[DFT (PBEsol)] monoclinic W2SiGe3 in C2, No. 5, on the lattice of Ti2SiGe3: density of states within about 0.2 eV of the Fermi energy = 0.379 states/eV per atom, direction-averaged Drude plasma frequency = 3.149 eV, ρ0λ averaged over transport directions = 21.15 10⁻¹⁶ Ω m²
[DFT (PBEsol)] trigonal calcium cobalt oxide CaCo2O6 in P-31m, No. 162: density of states within about 0.2 eV of the Fermi energy = 0.550 states/eV per atom, spin polarization ratio near the Fermi energy = -93.78 %, maximum spin magnetic moment on a single atom = 1.118 μB